According to optB88-vdW//rev-vdW-DF2, the reaction HCOOH* → HCO* + OH* on Ru(0001) precovered with 1.3 dmbd per nm² (1.59 nm² cell, dmbd: 2,3-dimethylbutadiene) (remark: the same calculation in rev-vdW-DF2 missed its lab check on clean surfaces' barriers) has an E_TS − E_IS, with the adsorbed reactant as initial state of 0.11 eV.